DFT results

PtSeS in P3m1 by r2SCAN and r2SCAN+rVV10 → static dielectric constant 20.5
Ca4Mn3O15B3C in P6_3 by r2SCAN+U and HSE06 → static dielectric constant 9.7
MgSrBaSb2 in Cmc2_1 by r2SCAN and r2SCAN+rVV10 → static dielectric constant 15.3
BiRuO4 in Pc by r2SCAN and PBEsol+U → static dielectric constant 56.5
HfMgN2 in Pnma by r²SCAN → static dielectric constant 19.2
Cr2ScYO6 in R3 by r2SCAN+U and HSE06 → static dielectric constant 14.2
V2Zn3TeO10 in P2_1/c by r²SCAN → static dielectric constant 12.6
Al2ScCON in R-3m by r²SCAN → static dielectric constant 19.0
rubidium triborate in P2_12_12_1 by r²SCAN → static dielectric constant 5.2
zinc silicate-V by r²SCAN → static dielectric constant 11.7; vs expt.: Zn2SiO4 (willemite): static permittivity 6.6 (ceramic, millimeter-wave frequency)
B3 beryllium telluride by r²SCAN → static dielectric constant 8.2
9R-barium manganite in R-3m by r2SCAN+U and HSE06 → static dielectric constant 20.2
beta-CeKF4 by r2SCAN+U and HSE06 → static dielectric constant 8.8
NaBaCe2C4O12F in P6_3/mmc by r2SCAN+U and HSE06 → static dielectric constant 15.8
MgBi4Te7 in P-3m1 by r2SCAN and r2SCAN+rVV10 → static dielectric constant 58.4
In4ZnP4S in R3m by r2SCAN and r2SCAN+rVV10 → static dielectric constant 12.1